Computed values

- monoclinic HfO₂ (P21/c) alloyed with Sc and Nb at 3.12% and 3.12% of the metal sites, respectively, stress-free, one quasi-random Hf30ScNbO64 cell: HSE06 on r2SCAN+rVV10 geometries (remark: not checked against measurements) theoretical band gap (counting any defect levels) 4.53 eV